Formula; Symmetry; Theory; Result; lab value
sylvanite (AuAgTe4); -; r2SCAN+rVV10; "mass density 7.95 g/cm³; energy relative to competing phases -19 meV atom⁻¹; E_coh per atom 2.88 eV atom⁻¹; density of states at the Fermi level 0.04 per eV per atom"; density 8.1 g/cm³
Zn2MgTe3; Cc, no. 9; r2SCAN+rVV10; "mass density 4.99 g/cm³; energy relative to competing phases 15 meV atom⁻¹; E_coh per atom 2.80 eV atom⁻¹"; -